DFT results

compound & space group & case & theory & result \\
\hline
1T-zirconium ditelluride & P-3m1 & - & rVV10 & V/N 31.3 Å3/atom \\
HfTa2NbN4 & P-6m2 & ordered, space group P-6m2, 20% unlike pairs & MACE-MPA-0 (machine-learned potential) & bulk modulus B 332 GPa \\
monoclinic hafnium oxide & - & (001) biaxial strain, ε = -1% & DFT-PBE & effective mass of electrons 1.48 mₑ \\
PbAl2ZrO6 & P4/mmm & - & SCAN & effective mass of electrons 0.72 mₑ \\